Computed values

* Co3 Fe1 Sc2 in R-3m, No. 166: PBE magnetic moment 0.75 Bohr magnetons per atom
* α-PbO2-type SnO2 in Pbcn, No. 60: r2SCAN magnetic moment 0.00 Bohr magnetons per atom
* Ba5 Bi2 Br2 O9 in R32, No. 155: PBEsol magnetic moment 0.00 Bohr magnetons per atom
* Cr1 N2 Na1 in R-3m, No. 166: r2SCAN magnetic moment 0.25 Bohr magnetons per atom
* Na4CuO4 in Cmcm: r2SCAN magnetic moment 0.00 Bohr magnetons per atom
* H8 Mg1 Zr3 in Pm-3m, No. 221: r2SCAN magnetic moment 0.00 Bohr magnetons per atom
* B1 Cd1 Cu1 S3 in C2221, No. 20: HSEsol magnetic moment 0.00 Bohr magnetons per atom
* I2 Li2 O8 in P1, No. 1: r2SCAN (remark: the magnetic order is undecided) magnetic moment 0.08 Bohr magnetons per atom
* Cs1 Pt3 Tl1 in Cmcm, No. 63: r2SCAN magnetic moment 0.00 Bohr magnetons per atom
* V9O10 in P-1: r2SCAN+U magnetic moment 0.00 Bohr magnetons per atom
* Co5 Sc1 in P6/mmm, No. 191: r2SCAN magnetic moment 1.31 Bohr magnetons per atom
* Br1 Fe1 I5 Th1 in P1, No. 1: r2SCAN+U magnetic moment 0.00 Bohr magnetons per atom
* B4 Mo1 Nb1 W2 in Amm2, No. 38: r2SCAN magnetic moment 0.00 Bohr magnetons per atom
* Bi2 Br1 F6 Rb1 in Cmmm, No. 65: r2SCAN+rVV10 magnetic moment 0.00 Bohr magnetons per atom
* Ta3MoS2 in P4mm: r2SCAN+rVV10 magnetic moment 0.00 Bohr magnetons per atom
* Ga3 Zr5 in P63/mcm, No. 193: r2SCAN magnetic moment 0.15 Bohr magnetons per atom
* YbLu2ScO6 in R3: r2SCAN magnetic moment 0.10 Bohr magnetons per atom
* Li1 Mn3 P2 in P-4m2, No. 115: r2SCAN (remark: the magnetic order is undecided) magnetic moment 0.00 Bohr magnetons per atom
* BaZnSiS4 in I222: r2SCAN+rVV10 magnetic moment 0.00 Bohr magnetons per atom
* As4 Ru3 Sn3 in Im-3m, No. 229: r2SCAN magnetic moment 0.00 Bohr magnetons per atom
* Cs3Rh2Cl9 in R3m: PBE magnetic moment 0.00 Bohr magnetons per atom
* Ag1 Li1 O2 in P21/m, No. 11: r2SCAN+rVV10 magnetic moment 0.00 Bohr magnetons per atom
* Sb1 Se4 Tl3 in I-43m, No. 217: r2SCAN+rVV10 magnetic moment 0.00 Bohr magnetons per atom
* As3 Mn2 O12 Pr1 in P2, No. 3: r2SCAN (remark: 4f moments left out) magnetic moment 0.00 Bohr magnetons per atom